Computed values

Crystal & Symmetry & System & Functional & Theoretical band gap E_g [eV] \\
\hline
monoclinic SnTi2Ca2O8 & #12 & uniaxial [001] strain of +1.5% & GGA-PBEsol & 3.03 \\
monoclinic In5BP6 & #12 & under 20 GPa & MS0 & 0.00 \\